Calculated properties

[r2SCAN+rVV10] SrPdSb (I41md): ρ × λ (worst axis) = 27.9 ×10⁻¹⁶ Ω m²
[r2SCAN] FeZnAl2 (P4/mmm): average Bader volume per Fe atom = 19.6 Å^3, average Bader volume per Zn atom = 17.2 Å^3, average Bader volume per Al atom = 8.0 Å^3
[r2SCAN+rVV10] PtIrTe6 (R-3): average imaginary part of the interband relative permittivity (800–2500 nm) = 35
[r2SCAN+rVV10] MnPt3O8 (R-3m): B/G = 1.72, compressional wave velocity = 4.13 km s⁻¹, vt = 2.36 km s⁻¹, Debye velocity = 2.62 km s⁻¹, Debye temperature θD = 346 K, lower limit of lattice thermal conductivity = 0.97 W m-1 K-1